| Formula | System | Theory | Effective mass of electrons [mₑ] |
|---|---|---|---|
| In6Se5S | 2D form | DFT (LDA) | 0.18 |